Simulation summary

When tetragonal BiGaSn$_{5}$In [P4/mmm] is calculated with LDA, the density of states within about 0.4 eV of the Fermi level is 0.530 states/eV per atom.
We ran r²SCAN on neutral palladium on the antimony site (PdSb) in trigonal Pd$_{2}$SbTe$_{3}$ [P$\bar{3}$] (36-atom supercell) and found that its density of states within about 0.4 eV of the Fermi level is 0.427 states/eV per atom.
When a gold-for-magnesium substitution (AuMg) (site 2 of 2) in orthorhombic ZnNiMg$_{4}$ [Fmmm] (1 in every 16 substituted) is calculated with PBEsol, the density of states within about 0.4 eV of the Fermi level is 0.416 states/eV per atom.
We ran LDA on tetragonal In$_{2}$PtRhBa [P4/nmm] and found that its density of states within about 0.4 eV of the Fermi level is 0.489 states/eV per atom.
We ran AM05 on GaNb$_{2}$C MAX phase [P6$_{3}$/mmc] and found that its density of states within about 0.4 eV of the Fermi level is 0.404 states/eV per atom.
When a neutral Al-on-Se antisite (site 1 of 4) in GaAl4Se7 [Pmn21] (24-atom cell) is calculated with PBEsol+D3(BJ), the density of states within about 0.4 eV of the Fermi level is 0.136 states/eV per atom.
We ran OFR2 on tetragonal Pt$_{2}$Zr$_{2}$Mg [P4/mbm] and found that its density of states within about 0.4 eV of the Fermi level is 0.652 states/eV per atom.
We ran SCAN on neutral rhodium on the tungsten site (RhW) in hexagonal Rh$_{5}$W [P$\bar{6}$2m] (36-atom supercell) and found that its density of states within about 0.4 eV of the Fermi level is 1.065 states/eV per atom.
We ran HSE06 on trigonal Ga$_{3}$AuLa$_{3}$Ge$_{2}$ [P31m] and found that its density of states within about 0.4 eV of the Fermi level is 0.370 states/eV per atom.
When monoclinic Fe$_{3}$GaCu$_{4}$S$_{8}$ [C2] is calculated with PBEsol (remark: not the ground state; doubtful: it relaxed to a cell whose proportions differ from the given one's by over 8%), the density of states within about 0.4 eV of the Fermi level is 0.710 states/eV per atom, the spin polarisation near the Fermi level is -22.52 % and the largest spin moment on one atom is 2.863 μB.
When rhombohedral Cu$_{3}$TiTe$_{3}$Se [R3m] is calculated with PBEsol, the density of states within about 0.4 eV of the Fermi level is 0.621 states/eV per atom.
We ran OFR2 on L12 Pd$_{3}$Ti [Pm$\bar{3}$m] and found that its density of states within about 0.4 eV of the Fermi level is 0.792 states/eV per atom.